Calculated properties

Crystal & System & Theory & Remark & Energy required to break the bond at T = 0 K [eV] \\
\hline
gas-phase dissociation ZrCpCl3 → ZrCl3 + Cp & - & ωB97M-V//ωB97X-D3(BJ) & not checked against measurements & 4.23 \\
gas-phase dissociation Mg(tBu)Cl → Mg(tBu) + Cl & - & B2GP-PLYP-D3(BJ)//ωB97X-D3(BJ) & not checked against measurements & 4.73 \\
the gas-phase dissociation CH2=CMeCOOMe → CH3C(CH2)C(O)OCH2 + H & parent molecule: methyl methacrylate & B2GP-PLYP-D3(BJ)//ωB97X-D3(BJ) & not checked against measurements; a structure keeps a stray imaginary mode & 4.11 \\
unimolecular decomposition of RuOBr4(g) to RuBr4(g) and O(g) & - & PBE0-D3(BJ)//ωB97X-D3(BJ) & not checked against measurements & 3.15 \\
gas-phase dissociation Co(CO)(NO)(NCMe) → Co(CO)(NCMe) + NO & NCMe: acetonitrile & PBE0-D3(BJ)//ωB97X-D3(BJ) & not checked against measurements; the double hybrid and the other functionals disagree & 1.70 \\
reaction SiF3(NH2)(g) → SiF3(g) + NH2(g) & - & CCSD(T)//ωB97X-D3(BJ) & not checked against measurements & 5.12 \\
gas-phase dissociation InCl2(OPh) → InCl2 + OPh & - & ωB97M-V//ωB97X-D3(BJ) & not checked against measurements & 2.21 \\
gas-phase dissociation Sn(OMe)4 → Sn(OMe)3 + OCH3 & - & r²SCAN-D4//ωB97X-D3(BJ) & not checked against measurements & 2.72 \\
gas-phase dissociation InH2(OEt) → InH(OEt) + H & - & r²SCAN-D4//ωB97X-D3(BJ) & not checked against measurements & 2.80 \\
the gas-phase dissociation In(CF3)3 → In(CF3)2 + CF3 & - & B2GP-PLYP-D3(BJ)//ωB97X-D3(BJ) & not checked against measurements & 2.38 \\
gas-phase dissociation Si(O)Me2 → SiMe2 + O & - & r²SCAN-D4//ωB97X-D3(BJ) & not checked against measurements & 6.75 \\
the gas-phase dissociation IrF2Cl → IrF2 + Cl & - & B2GP-PLYP-D3(BJ)//ωB97X-D3(BJ) & not checked against measurements & 2.51 \\